DFT results

* Al6PtCoRu4 [P4/mmm], -0.5% biaxial strain in the (001) plane: PBEsol DOS near EF (about ±0.4 eV) 0.597 states/eV per atom, E_strain 0.719 meV per atom, average of the two in-plane principal stresses (tension taken as positive) -1.774 GPa